cubic barium aluminum tantalate (Ba2AlTaO6) (Fm-3m, No. 225) was studied in HSE06 hybrid DFT, where its computed band gap Eg equals 5.2 eV.

Within HSE06 hybrid DFT, LiAu2SbS4 (I-4) is found to have a ΔHf of -0.3 eV atom⁻¹.